First-principles data

rVV10 run on HfZrSSe3 (space group P2/m), neutral Hf interstitial, 24-atom cell, from the pure elements (remark: doubtful) finished: defect formation energy = -1.25 eV
DFT-r2SCAN run on Mg1 S5 Te1 Zn5 (space group P3m1), neutral Zn-site vacancy (V_{Zn}) (site 2 of 5), 48-atom host supercell, chemical potentials taken from the elemental phases (remark: doubtful) finished: defect formation energy = 3.14 eV
PET-OMat-S+D3(BJ) (machine-learned potential) run on Yb2RuH6 (space group Fm-3m), neutral Yb vacancy, 36-atom cell, from the pure elements finished: defect formation energy = 1.23 eV
DFT-r2SCAN run on Rh-Al compound Rh₇Al (space group Fm-3m), neutral Al-site vacancy (V_{Al}), in the aluminum-rich limit, using a cell of 32 atoms finished: defect formation energy = 3.79 eV
DFT-HSE06 run on Ag1 S1 Se1 Y1 (space group Cmm2), neutral S-on-Se antisite (S_{Se}), 32-atom host supercell, chemical potentials taken from the elemental phases (remark: doubtful: it includes the strain energy of another functional's geometry) finished: defect formation energy = -0.14 eV
DFT-PBEsol run on hafnium zirconium titanium nitride (Hf₃ZrTi₂N₆) (space group P4/mmm), neutral N-site vacancy (V_{N}) (next to 2 Hf and 4 Ti), 48-atom host supercell, chemical potentials taken from the elemental phases finished: defect formation energy = 2.89 eV
DFT-HSE06 run on P3 S1 Se4 Y8 (space group R-3m), neutral Se self-interstitial (Seᵢ), 32-atom host supercell, chemical potentials taken from the elemental phases (remark: doubtful: it includes the strain energy of another functional's geometry) finished: defect formation energy = 2.20 eV
DFT-PBEsol run on Pd-Ni compound Pd₃Ni₂ (space group C2/c), neutral Pd-site vacancy (V_{Pd}) (next to 6 Ni and 6 Pd), in the palladium-rich limit, using a cell of 30 atoms finished: defect formation energy = 1.44 eV
DFT-HSE06 run on As1 Ga1 In2 Sb2 (space group I-4m2), neutral Ga-on-Sb antisite (Ga_{Sb}), 30-atom host supercell, chemical potentials taken from the elemental phases (remark: doubtful: it includes the strain energy of another functional's geometry) finished: defect formation energy = 1.63 eV
DFT-r2SCAN run on Ca-La-Bi compound CaLa₂Bi₉ (space group P4/mmm), neutral interstitial H atom (Hᵢ), 24-atom host supercell, chemical potentials taken from the elemental phases finished: defect formation energy = 1.01 eV
DFT-r2SCAN run on Pd-Ag-Cu compound Pd₁₂Ag₃Cu (space group P4/mmm), neutral Ag-on-Pd antisite (Ag_{Pd}) (site 5 of 5), 32-atom host supercell, chemical potentials taken from the elemental phases finished: defect formation energy = -0.10 eV
DFT-HSE06 run on scandium zirconium selenide (ScZr₄Se₈) (space group R-3m), neutral Zr-site vacancy (V_{Zr}) (site 1 of 2), 26-atom host supercell, chemical potentials taken from the elemental phases (remark: doubtful: it includes the strain energy of another functional's geometry) finished: defect formation energy = 1.94 eV
PET-OMat-S (machine-learned potential) run on gallium aluminum arsenide (GaAl₃As₄) (space group Cm), neutral Al-on-As antisite (Al_{As}) (site 1 of 8), 32-atom host supercell, chemical potentials taken from the elemental phases finished: defect formation energy = 3.29 eV
DFT-HSE06 run on Rh3PtAl4 (space group P4/mmm), neutral Pt-on-Al antisite (next to 8 Rh), 32-atom cell, from the pure elements (remark: doubtful: it includes the strain energy of another functional's geometry) finished: defect formation energy = 2.92 eV
DFT (LDA) run on rhodium sulfide (Rh₃S₈) (space group R-3), neutral S self-interstitial (Sᵢ), in the rhodium-rich limit, using a cell of 33 atoms (remark: doubtful: it includes the strain energy of another functional's geometry) finished: defect formation energy = 2.92 eV
DFT-r2SCAN run on As2 In6 N1 P3 (space group Cm), neutral In-site vacancy (V_{In}) (site 1 of 6), 36-atom host supercell, chemical potentials taken from the elemental phases (remark: doubtful) finished: defect formation energy = 2.90 eV